| compound | case | method | remark | result |
|---|---|---|---|---|
| CHOH* dissociation to COH* + H* at the (10-15) surface of ruthenium | - | harmonic transition-state theory on rev-vdW-DF2 | this method missed its lab check on barriers | log10 of the forward rate constant in s⁻¹ (200 °C) 10.4; log10 of the forward rate constant in s⁻¹ (300 °C) 10.9; log10 of the forward rate constant in s⁻¹ (400 °C) 11.2; log10 of the backward rate constant in s⁻¹ (300 °C, per site at unit coverages) 4.8 |
| the reaction AlH3(N(CH3)3)* → AlH3* + N(CH3)3* on Al/Co-terminated CoAl(110) | - | harmonic transition-state theory on optB88-vdW//rev-vdW-DF2 | the same calculation in rev-vdW-DF2 missed its lab check on barriers; it probably has a faster way to split | log10 of the forward rate constant in s⁻¹ (200 °C) 6.5; log10 of the forward rate constant in s⁻¹ (300 °C) 7.9; log10 of the forward rate constant in s⁻¹ (400 °C) 8.8; log10 of the backward rate constant in s⁻¹ (300 °C, per site at unit coverages) 9.4; log10 of the reaction probability per collision from the gas (300 °C) 0.0 |
| SiFI3* → SiI3* + F* on the Si-terminated CoSi2(111) surface | - | harmonic transition-state theory on RPBE//rev-vdW-DF2 | a lower path, on which other bonds change too, may exist; only an estimate, as no saddle converged; further bonds break past the saddle; the reactant is unbound in this method, so this means little | log10 of the forward rate constant in s⁻¹ (200 °C) -1.6; log10 of the forward rate constant in s⁻¹ (300 °C) 0.9; log10 of the forward rate constant in s⁻¹ (400 °C) 2.7 |
| CCHCHCHCCH2CH2CO* + O* → CCHCHCHCCHCH2CO* + OH* step on the (211) surface of Rh | - | harmonic transition-state theory on RPBE//rev-vdW-DF2 | - | log10 of the forward rate constant in s⁻¹ (200 °C, per site at unit coverages) -5.7; log10 of the forward rate constant in s⁻¹ (300 °C, per site at unit coverages) -2.6; log10 of the forward rate constant in s⁻¹ (400 °C, per site at unit coverages) -0.4; log10 of the backward rate constant in s⁻¹ (300 °C, per site at unit coverages) -3.3 |
| the reaction CH2NH2* → CHNH2* + H* on Mo(110) | - | harmonic transition-state theory on RPBE//rev-vdW-DF2 | - | log10 of the forward rate constant in s⁻¹ (200 °C) 7.5; log10 of the forward rate constant in s⁻¹ (300 °C) 8.5; log10 of the forward rate constant in s⁻¹ (400 °C) 9.1; log10 of the backward rate constant in s⁻¹ (300 °C, per site at unit coverages) 5.2 |
| the reaction Ir(acac)2* + O* → Ir(acac)* + CH3C(O)2CHC(CH3)O* on Ir(111) | acac: acetylacetonate | harmonic transition-state theory on rev-vdW-DF2 | this method missed its lab check on barriers; the saddle is only one stage's, and another may be higher; a lower path, on which other bonds change too, may exist; a much lower path may exist; DFT didn't follow the whole path | log10 of the forward rate constant in s⁻¹ (200 °C, per site at unit coverages) -11.6; log10 of the forward rate constant in s⁻¹ (300 °C, per site at unit coverages) -7.2; log10 of the forward rate constant in s⁻¹ (400 °C, per site at unit coverages) -4.2; log10 of the backward rate constant in s⁻¹ (300 °C, per site at unit coverages) -7.3 |
| SiH2SiH2(ads) → 2 SiH2(ads) on NbSi2(10-12) with Si termination | - | harmonic transition-state theory on RPBE//rev-vdW-DF2 | an adsorbate has partly split | log10 of the forward rate constant in s⁻¹ (200 °C) 8.2; log10 of the forward rate constant in s⁻¹ (300 °C) 8.9; log10 of the forward rate constant in s⁻¹ (400 °C) 9.4 |
| TiBr2* dissociation to TiBr* + Br* over Si-terminated TiSi(210) (lattice constants b < c < a) | - | harmonic transition-state theory on optB88-vdW//rev-vdW-DF2 | the same calculation in rev-vdW-DF2 missed its lab check on barriers; the saddle has no imaginary mode on a rigid slab | log10 of the forward rate constant in s⁻¹ (200 °C) 2.7; log10 of the forward rate constant in s⁻¹ (300 °C) 4.5; log10 of the forward rate constant in s⁻¹ (400 °C) 5.7; log10 of the backward rate constant in s⁻¹ (300 °C, per site at unit coverages) 12.9 |
| the reaction Al(N(CH3)2)2F* → Al(N(CH3)2)2* + F* on Al-terminated RuAl(100) | - | harmonic transition-state theory on r2SCAN+rVV10//rev-vdW-DF2 | the same calculation in rev-vdW-DF2 missed its lab check on barriers | log10 of the forward rate constant in s⁻¹ (200 °C) -1.5; log10 of the forward rate constant in s⁻¹ (300 °C) 1.1; log10 of the forward rate constant in s⁻¹ (400 °C) 2.9; log10 of the backward rate constant in s⁻¹ (300 °C, per site at unit coverages) 10.4; log10 of the reaction probability per collision from the gas (300 °C) 0.0 |
| reaction Ti(cyclo[CCHCHCHCH])(CH3)2(Cp)* → Ti(CH3)2(Cp)* + cyclo[CCHCHCHCH]* on Al-terminated Al3Ti(110) | - | harmonic transition-state theory on rev-vdW-DF2 | this method missed its lab check on barriers; the barrier may be too low, as DFT didn't follow the whole path | log10 of the forward rate constant in s⁻¹ (200 °C) 3.7; log10 of the forward rate constant in s⁻¹ (300 °C) 5.5; log10 of the forward rate constant in s⁻¹ (400 °C) 6.7; log10 of the backward rate constant in s⁻¹ (300 °C, per site at unit coverages) 5.1 |
| reaction Ni(tmeda)* + O* → Ni(CH3N(CH3)CH2CHN(CH3)CH3)* + OH* on Ni(111) | tmeda: tetramethylethylenediamine | harmonic transition-state theory on RPBE//rev-vdW-DF2 | a lower minimum lies just before the saddle | log10 of the forward rate constant in s⁻¹ (200 °C, per site at unit coverages) -5.0; log10 of the forward rate constant in s⁻¹ (300 °C, per site at unit coverages) -1.8; log10 of the forward rate constant in s⁻¹ (400 °C, per site at unit coverages) 0.4 |
| elementary step *SiH2N(C(CH3)(NCH(CH3)2))(CH(CH3)2) → *iPr-amd + *SiH2 on NiSi(111) (Ni/Si-terminated) | iPr-amd: N,N'-diisopropylacetamidinate | harmonic transition-state theory on optB88-vdW//rev-vdW-DF2 | the same calculation in rev-vdW-DF2 missed its lab check on barriers | log10 of the forward rate constant in s⁻¹ (200 °C) 4.6; log10 of the forward rate constant in s⁻¹ (300 °C) 5.9; log10 of the forward rate constant in s⁻¹ (400 °C) 6.9; log10 of the backward rate constant in s⁻¹ (300 °C, per site at unit coverages) 2.5 |
| splitting of adsorbed (CH3)3CN into adsorbed CH3C(CH2)(CH3)N and one hydrogen adatom on the silicon-terminated (10-11) plane of hexagonal MoSi2 | - | harmonic transition-state theory on RPBE//rev-vdW-DF2 | the surface itself rearranges | log10 of the forward rate constant in s⁻¹ (200 °C) -7.6; log10 of the forward rate constant in s⁻¹ (300 °C) -4.1; log10 of the forward rate constant in s⁻¹ (400 °C) -1.7; log10 of the backward rate constant in s⁻¹ (300 °C, per site at unit coverages) -1.1 |
| the reaction Al(C2H5)3* + Ti(N(CH3)2)2Cl2* → Al(C2H5)3Cl* + Ti(N(CH3)2)2Cl* on Al-terminated γ-TiAl(110) | - | harmonic transition-state theory on optB88-vdW//rev-vdW-DF2 | the same calculation in rev-vdW-DF2 missed its lab check on barriers; close to its periodic image, so may depend on the cell's size; further bonds break past the saddle | log10 of the forward rate constant in s⁻¹ (200 °C, per site at unit coverages) 4.2; log10 of the forward rate constant in s⁻¹ (300 °C, per site at unit coverages) 5.7; log10 of the forward rate constant in s⁻¹ (400 °C, per site at unit coverages) 6.8; log10 of the backward rate constant in s⁻¹ (300 °C, per site at unit coverages) 3.9 |
| dissociation of Rh(CH3CH(CH2)CH3)(CO)2* into Rh(CO)2* and CH3CH(CH2)CH3* on Al/Rh-terminated RhAl(110) | - | harmonic transition-state theory on RPBE//rev-vdW-DF2 | - | log10 of the forward rate constant in s⁻¹ (200 °C) 6.0; log10 of the forward rate constant in s⁻¹ (300 °C) 7.2; log10 of the forward rate constant in s⁻¹ (400 °C) 8.1; log10 of the backward rate constant in s⁻¹ (300 °C, per site at unit coverages) 3.0 |
| reaction W(N(CH3)2)2* + H* → W(N(CH3)2)* + HN(CH3)2* on W(110) | - | harmonic transition-state theory on optB88-vdW//rev-vdW-DF2 | the same calculation in rev-vdW-DF2 missed its lab check on barriers; no saddle was found on the path | log10 of the forward rate constant in s⁻¹ (200 °C, per site at unit coverages) -9.3; log10 of the forward rate constant in s⁻¹ (300 °C, per site at unit coverages) -5.1; log10 of the forward rate constant in s⁻¹ (400 °C, per site at unit coverages) -2.1; log10 of the backward rate constant in s⁻¹ (300 °C, per site at unit coverages) 9.0 |
| detachment of C2H5 from surface-bound Cu(C2H5), with both C2H5 and Cu staying adsorbed, on Cu(111) | - | harmonic transition-state theory on rev-vdW-DF2 | this method missed its lab check on barriers | log10 of the forward rate constant in s⁻¹ (200 °C) 6.5; log10 of the forward rate constant in s⁻¹ (300 °C) 7.5; log10 of the forward rate constant in s⁻¹ (400 °C) 8.1; log10 of the backward rate constant in s⁻¹ (300 °C, per site at unit coverages) 10.8 |
| reaction Ir(C2H4)2(Cp)* → Ir(cyclo[CCHCHCHCH])(C2H4)2* + H* on Al/Ir-terminated IrAl(110) | - | harmonic transition-state theory on r2SCAN+rVV10//rev-vdW-DF2 | the same calculation in rev-vdW-DF2 missed its lab check on barriers | log10 of the forward rate constant in s⁻¹ (200 °C) 13.0; log10 of the forward rate constant in s⁻¹ (300 °C) 13.1; log10 of the forward rate constant in s⁻¹ (400 °C) 13.0; log10 of the backward rate constant in s⁻¹ (300 °C, per site at unit coverages) -7.6; log10 of the reaction probability per collision from the gas (300 °C) 0.0 |
| Ir(CH2CHCH2)(CH2CHCH) dissociation into Ir(CH2CHCH2) and CH2CHCH on the Si-terminated (011) surface of IrSi (lattice axes b < a < c) | - | harmonic transition-state theory on optB88-vdW//rev-vdW-DF2 | the same calculation in rev-vdW-DF2 missed its lab check on barriers; the barrier may be too low, as DFT didn't follow the whole path | log10 of the forward rate constant in s⁻¹ (200 °C) 10.3; log10 of the forward rate constant in s⁻¹ (300 °C) 11.0; log10 of the forward rate constant in s⁻¹ (400 °C) 11.4; log10 of the backward rate constant in s⁻¹ (300 °C, per site at unit coverages) 6.0 |
| the reaction Mo((CH3)3CN)2(N(CH3)2)2(NH3)* → Mo((CH3)3CN)2(HN(CH3)2)(N(CH3)2)(NH2)* on Mo/N-terminated β-Mo2N(001) | - | harmonic transition-state theory on RPBE//rev-vdW-DF2 | the program warned about an electronic state; only an estimate, as no saddle converged; further bonds break past the saddle | log10 of the forward rate constant in s⁻¹ (200 °C) 2.7; log10 of the forward rate constant in s⁻¹ (300 °C) 4.5; log10 of the forward rate constant in s⁻¹ (400 °C) 5.7; log10 of the backward rate constant in s⁻¹ (300 °C) 0.3 |
| bond scission of adsorbed CHCHCHCCH that gives CHCHCH* and CHC* on the Si-terminated (111) surface of NiSi2 | - | harmonic transition-state theory on rev-vdW-DF2 | this method missed its lab check on barriers | log10 of the forward rate constant in s⁻¹ (200 °C) 0.6; log10 of the forward rate constant in s⁻¹ (300 °C) 2.9; log10 of the forward rate constant in s⁻¹ (400 °C) 4.5; log10 of the backward rate constant in s⁻¹ (300 °C, per site at unit coverages) 8.4 |